Calculated properties

Formula, Symmetry, Theory, Density [g/cm³], Energy above competing phases [meV/atom], Cohesive energy [eV/atom]
Sr₃(BO₃)P, P6₃/mmc, DFT (r2SCAN), 3.83, -44, 5.51